| Crystal | Space group | System | Functional | Remark | Result |
|---|---|---|---|---|---|
| hydroxylated (101) face of α-cristobalite SiO2 with 4.9 OH nm⁻² present as single silanols | - | band of the symmetric Si-O stretch of O bonded to C and Si (mixed with the skeletal bend at Si bonded to C and three O; one mode per cell) at the reacting site after the step O-H* + SiPh(OMe)3 → O-SiPh(OMe)2* + MeOH, computational cell 1.6 nm² in area | r²SCAN+rVV10 | such values missed their lab check in r2SCAN+rVV10; the product may have lower forms | harmonic vibrational frequency 781 1/cm |
| reaction Cu(acac)2(g) + 2 AlH3(N(CH3)3)(g) → Cu(s) + 2 AlH2(acac)(g) + 2 N(CH3)3(g) + H2(g) | - | acac: acetylacetonate | ωB97M-V with measured sublimation enthalpies | this method missed its lab check | heat of reaction at 298 K (ΔH) -3.19 eV |
| pre-reaction complex of the gas-phase protolysis Hf(NH2)3Cl + NH3 → Hf(NH2)4 + HCl | - | multiplicity = 1 | ωB97M-V//ωB97X-D3(BJ) | not checked against measurements | H − H(separated reactants) at 298 K -68.0 kJ/mol |
| reaction Hf(MeCp)2N* + H* → Hf(MeCp)N* + MeCpH* on Hf/N-terminated HfN(100) | - | MeCpH: 1-methylcyclopentadiene | harmonic transition-state theory on optB88-vdW//rev-vdW-DF2 | the same calculation in rev-vdW-DF2 missed its lab check on barriers; the saddle is only one stage's, and another may be higher; the barrier may be far too high, as the path may not begin at the reactant's lowest pose; DFT didn't follow the whole path | log10 kb (s⁻¹ per site, unit coverages) at 300 °C 3.5 |
| Al(acac) adsorbed on Al/Ru-terminated RuAl(110) | - | acac: acetylacetonate | optB88-vdW//rev-vdW-DF2 | the same calculation in rev-vdW-DF2 missed its lab check | formation energy relative to Al(s), CH4(g), H2O(g) and H2(g) 1.75 eV |
| HfO2 | - | recoiling Hf atom, monoclinic baddeleyite structure, axes a < b < c, β = 99°, bonded to 7 O, 192-atom cell at 0 K, kicked along [-0.6 -0.44 1], 25° from pointing at a bonded neighbour, on a line that passes 0.9 Å from the O atom 2.0 Å ahead, one trajectory after a recoil of 17.2 eV | HSE06 on r²SCAN geometries | not checked against measurements; may be off, as a trajectory didn't conserve energy well | maximum potential energy along the trajectory relative to the perfect crystal 11.96 eV |
| the aqueous equilibrium [SiO2(OH)2]²⁻ + C7H6O3 ⇌ [SiO(C7H4O3)(OH)2]²⁻ + H2O | - | ligand, in any protonation state: salicylate | PBE0-D3(BJ)/SMD//B3LYP-D4 with no outer waters | not checked against measurements, and ωB97M-V/SMD's mean absolute error on binding constants is 9.3 log units | common logarithm of the reaction equilibrium constant at 25 °C 12.6 |
| silicon carbide | P63mc | He interstitial at the C-core 90° basal Shockley partial dislocation, 4H polytype, Burgers vector 1/3⟨1-100⟩, line along ⟨11-20⟩, glide plane (0001), core structure: glide set, with the double-period reconstruction, one defect per 12.3 Å of line | r2SCAN | - | shortest interatomic distance from He in the bulk crystal (charge state 0) 2.01 angstrom; Lowdin charge of He, bulk defect in charge state 0 0.11 e; relaxation volume in the bulk, charge state 0 3.5 Å^3 |
| reaction Ti(CH3)2Cp2* → Ti(CH3)Cp2* + CH3* on Si-terminated C54-TiSi2(111) precovered with 3.9 N(CH3)2 per nm² | - | slab area 1.82 × 10⁻¹⁴ cm² per cell | rev-vdW-DF2 | this method missed its lab check on clean surfaces' barriers; the search may have missed a lower arrangement of the layer | transition-state energy relative to the adsorbed reactant 0.86 eV; transition-state level on the energy profile, with the gas-phase reactant as zero 0.31 eV; ΔEa,app (covered − clean), with gas-phase reference states 0.85 eV |
| (CH3)2NNH2* dissociation to CH3N(CH2)NH2* and H* on the PhEt-covered Ru(0001) surface (1.3 PhEt/nm²) | - | 1.59 nm² cell, PhEt: ethylbenzene | harmonic transition-state theory on r²SCAN+rVV10//rev-vdW-DF2 | the same calculation in rev-vdW-DF2 missed its lab check on clean surfaces' barriers; any barrier to entering the layer is left out; may be too fast, as any rise to the separated fragments isn't counted | log₁₀ of the reaction probability per gas-surface collision at 300 °C, without blocking by the layer 0.0 |
| an O vacancy near the interface of amorphous SiO2 on β-Ga2O3(-201) | - | 5.1 Å into the amorphous SiO2 from interface 1, total charge 0, reaction: Si-Si + a free H atom → Si• + H-Si, or a bridge of H | HSE06 | one path at one site in one model; not checked against measurements | reactant-state energy relative to the neutral site and a H atom in vacuum 0.19 eV; TS energy vs. the neutral site alone plus a free H atom 0.22 eV; FS energy w.r.t. neutral site + H atom at infinite separation -1.08 eV |
| gallium nitride | - | substitutional Mg impurity at the Ga site adjacent to a substitutional Be impurity at the Ga site (Mg(Ga)–Be(Ga)), charge -1, spin 1/2, about C1 symmetry, nucleus: Ga with 4 N at 1.93 to 1.97 Å, 1.97 Å from the atom with the most spin | PBEsol on HSE06 geometries | - | ⁶⁹Ga quadrupolar coupling constant CQ 4.94 MHz; Voronoi spin population of the atom -0.001 electrons |
| HfO2/SiO2 on Si0.75Ge0.25(001) strained to Si | - | Si atom (bonded to 1 Cl at 2.08 Å, 2 Ge at 2.34 Å and 1 Si at 2.46 Å; bonded to the added Cl; 0.8 Å into the Si0.75Ge0.25 from the Si0.75Ge0.25/SiO2 interface at the channel's lower face) at a Si dangling bond (backed by two Ge and one Si) with added Cl (charge 0; 0.1 Å into the Si0.75Ge0.25 from the Si0.75Ge0.25/SiO2 interface at the channel's lower face) in a stack | HSE06 ΔSCF | atoms' shifts narrowly missed their lab check; one small model of the interface; the alloy is an ordered stand-in; the frozen core made Si's shifts 12% too large in test molecules | Si 2p core-level shift (CLS) from the mean binding energy inside the Si0.75Ge0.25 in the absence of the defect 0.76 eV |
| solid Pt(C8H5F3NO)2 (C8H5F3NO has SMILES [O-]C(=Cc1ccccn1)C(F)(F)F) | - | P-1 phase, molecular solid, 2 formula units in each primitive cell | rev-vdW-DF2 | this method missed its lab check on differences between like compounds; melting and decomposition are ignored; this method overstates metal-organics' vapor pressures, on average over tenfold; this functional's sublimation energies depend on the pseudopotentials | decadic logarithm of the saturation pressure p_sat in Pa at 25 °C -7.0; decadic logarithm of the saturation pressure p_sat in Pa at 150 °C 0.3; decadic logarithm of the saturation pressure p_sat in Pa at 200 °C 2.1; decadic logarithm of the saturation pressure p_sat in Pa at 250 °C 3.6; T_sub at a vapor pressure of 1 Torr 474 K |
| amorphous gallium zinc oxide with an atomic Ga:Zn ratio of 2:1 | - | Ga atom (bonded to 5 O at 1.85 to 2.03 Å), defect-free, melt-quenched sample 3 | LAK on r²SCAN geometries | such values missed their lab check; a learned potential made the glass | ⁷¹Ga QCC (C_Q) -15.6 MHz |
| Ca-doped polar orthorhombic HfO2 (Pca2₁) with Ca on 6.25% of cation sites and charge-compensating vacancies on 3.12% of O sites | - | (111)-oriented film at +2% epitaxial strain, biaxial, one Hf30Ca2O62 special quasirandom structure, uniform switching in which polar layers become spacers and vice versa | r²SCAN+rVV10 | - | VTS per cation 33.93 Å^3; calculated band gap (at the transition state) 4.4 eV |